First-principles data

- α-cristobalite SiO₂(101) with 4.9 Q³ silanols per nm², ordered monolayer of the silanetriol C11H24O3Si (O-H* + R-Si(OH)3 → O-Si(OH)2R* + H2O, R = undec-10-enyl), packing density 2.45 molecules/nm², 1 per supercell: rev-vdW-DF2 (remark: the silanes aren't cross-linked) no. of gauche bonds in tails 0 per cell, number of adsorbate–surface bonds averaged over the molecules 1 per molecule, Si(molecule)–O(surface) bond length 1.66 Å
- bare Cu(111), ordered monolayer of the phosphonic acid C18H39O3P (R-PO(OH)2 → RPO3* + H2, R = octadecyl), 3.64 molecules per nm², 1 per cell: rev-vdW-DF2 no. of gauche bonds in tails 0 per cell, number of adsorbate–surface bonds averaged over the molecules 5 per molecule, average distance from the adsorbate's O to the surface Cu atoms it is bonded to 2.08 Å
- bare monoclinic WO3(001), ordered monolayer of the carboxylic acid C13H26O2 (R-COOH → RCOO* + H*, R = dodecyl, H* on a surface anion), 1.84 molecules per nm², 1 per cell: rev-vdW-DF2 (remark: protons moved, so the layer isn't quite the equation's product) no. of gauche bonds in tails 0 per cell, number of adsorbate–surface bonds averaged over the molecules 1 per molecule, O(molecule)–W(surface) bond length 2.17 Å
- pristine W(110), ordered monolayer of the alkyne C20H38 (R-C≡CH → RCC* + ½ H2, R = octadecyl), packing density 4.72 molecules/nm², 1 per supercell: rev-vdW-DF2 no. of gauche bonds in tails 0 per cell, number of adsorbate–surface bonds averaged over the molecules 6 per molecule, average distance from the adsorbate's C to the surface W atoms it is bonded to 2.23 Å
- pristine Ru(0001), ordered monolayer of the phosphonic acid C10H6F17O3P (R-PO(OH)2 → RPO3* + H2, R = 1H,1H,2H,2H-perfluorodecyl), packing density 3.17 molecules/nm², 2 per supercell: rev-vdW-DF2 no. of gauche bonds in tails 0 per cell, number of adsorbate–surface bonds averaged over the molecules 3 per molecule, average distance from the adsorbate's O to the surface Ru atoms it is bonded to 2.06 Å
- uncoated TiN(100) substrate, ordered monolayer of the phosphonic acid C4H11O3P (R-PO(OH)2 → RPO3H* + ½ H2, R = butyl), packing density 3.74 molecules/nm², 1 per supercell: rev-vdW-DF2 no. of gauche bonds in tails 0 per cell, number of adsorbate–surface bonds averaged over the molecules 2 per molecule, average distance from the adsorbate's O to the surface Ti atoms it is bonded to 2.08 Å
- bare Ag(111), ordered monolayer of the thiol C6H5F9S (R-SH → RS* + ½ H2, R = 1H,1H,2H,2H-perfluorohexyl), 3.47 molecules per nm², 1 per cell: rev-vdW-DF2 (remark: without the metal adatoms that real thiolates bind) no. of gauche bonds in tails 0 per cell, number of adsorbate–surface bonds averaged over the molecules 3 per molecule, average distance from the adsorbate's S to the surface Ag atoms it is bonded to 2.67 Å
- pristine Mo(110), ordered monolayer of the carboxylic acid C13H23F3O2 (R-COOH → RCOO* + ½ H2, R = 12,12,12-trifluorododecyl), packing density 3.58 molecules/nm², 1 per supercell: rev-vdW-DF2 (remark: a carboxylate has bent over, and binds through its carbon too) no. of gauche bonds in tails 0 per cell, number of adsorbate–surface bonds averaged over the molecules 6 per molecule, average distance from the adsorbate's O to the surface Mo atoms it is bonded to 2.17 Å, average distance from the adsorbate's C to the surface Mo atoms it is bonded to 2.40 Å